{"compound": "ScBr adsorbate on the Al₃Sc(111) slab with mixed Al–Sc termination and a pre-existing N adlayer of 12.1 atoms/nm²", "system": "surface cell area 1.16 nm²", "method": "rev-vdW-DF2", "remark": "the surface itself rearranges; the layer rearranges into a higher form than its reference, and a lower one may exist; the layer has a lower arrangement that the search missed; may include a further rebuilding of the surface", "minimum Sc-Sc bond length between adsorbate and surface [Å]": 2.74, "minimum adsorbate–surface Sc–Al distance [Å]": 3.02, "minimum adsorbate–surface Br–Al distance [Å]": 2.61, "intra-adsorbate Sc–Br bond length [Å]": 2.67}